Simulation summary

According to r2SCAN-D4//ωB97X-D3(BJ), gaseous LuOCl (name: chlorooxolutetium) (remark: not checked against measurements) has a vertical ionization energy of 9.03 eV, an adiabatic ionization energy of 8.70 eV, a vertical electron affinity of 1.62 eV, an adiabatic electron affinity of 1.70 eV and an anion vertical detachment energy of 1.78 eV.
According to B2GP-PLYP-D3(BJ)//ωB97X-D3(BJ), gaseous GaCl2(OSiMe3) (name: dichloro(trimethylsiloxo)gallium) (remark: not checked against measurements) has a vertical ionization energy of 10.32 eV, an adiabatic ionization energy of 9.28 eV, a vertical electron affinity of 0.18 eV, an adiabatic electron affinity of 1.62 eV and an anion vertical detachment energy of 3.15 eV.
At the ωB97M-V//ωB97X-D3(BJ) level, gaseous InEt3 (name: triethylindium) (remark: not checked against measurements) shows a vertical ionization energy of 8.37 eV, an adiabatic ionization energy of 7.43 eV, an adiabatic electron affinity of 0.32 eV and an anion vertical detachment energy of 1.05 eV.
According to r2SCAN-D4//ωB97X-D3(BJ), gaseous SiCpCl3 (name: trichloro(cyclopentadienyl)silane) (remark: not checked against measurements) has a vertical ionization energy of 8.59 eV, an adiabatic ionization energy of 8.23 eV, an adiabatic electron affinity of 0.60 eV and an anion vertical detachment energy of 2.57 eV.
According to ωB97M-V//ωB97X-D3(BJ), gaseous AlMeCl (name: chloro(methyl)aluminium) (remark: not checked against measurements) has a vertical ionization energy of 7.71 eV, a vertical electron affinity of 1.18 eV, an adiabatic electron affinity of 1.59 eV and an anion vertical detachment energy of 1.90 eV.
According to PBE0-D3(BJ)//ωB97X-D3(BJ), gaseous GeH3(OiPr) (name: isopropoxygermane) (remark: not checked against measurements) has a vertical ionization energy of 9.57 eV and an adiabatic ionization energy of 9.05 eV.
At the PBE0-D3(BJ)//ωB97X-D3(BJ) level, gaseous RuO3F (name: fluorotrioxoruthenium) (remark: not checked against measurements; the double hybrid and the other functionals disagree) shows a vertical ionization energy of 10.82 eV, an adiabatic ionization energy of 10.46 eV and an anion vertical detachment energy of 3.82 eV.
At the PBE0-D3(BJ)//ωB97X-D3(BJ) level, gaseous GeMe3(SiCl3) (name: trimethyl(trichlorosilyl)germane) (remark: not checked against measurements) shows a vertical ionization energy of 9.41 eV, an adiabatic ionization energy of 8.61 eV, an adiabatic electron affinity of 0.56 eV and an anion vertical detachment energy of 2.66 eV.
At the PBE0-D3(BJ)//ωB97X-D3(BJ) level, gaseous CH2tBu (name: neopentyl radical) (remark: not checked against measurements) shows a vertical ionization energy of 8.21 eV, an adiabatic ionization energy (the cation is rearranged) of 6.42 eV and an anion vertical detachment energy of 0.39 eV.
At the PBE0-D3(BJ)//ωB97X-D3(BJ) level, gaseous TaI2 (name: tantalum diiodide) (remark: not checked against measurements; a ground state's spin is unsure) shows a vertical ionization energy of 7.55 eV, an adiabatic ionization energy of 7.33 eV and an adiabatic electron affinity of 1.65 eV.
According to ωB97M-V//ωB97X-D3(BJ), gaseous Mo(iPrCp)2 (name: bis(isopropylcyclopentadienyl)molybdenum) has a vertical ionization energy of 5.73 eV and an adiabatic ionization energy of 5.62 eV.
At the B2GP-PLYP-D3(BJ)//ωB97X-D3(BJ) level, gaseous Au(C2H4) (name: (ethylene)gold) (remark: not checked against measurements) shows a vertical ionization energy of 7.07 eV, an adiabatic ionization energy of 6.77 eV, a vertical electron affinity of 0.90 eV, an adiabatic electron affinity (the anion is in loosely held pieces) of 1.80 eV and an anion vertical detachment energy (the anion is in loosely held pieces) of 2.27 eV.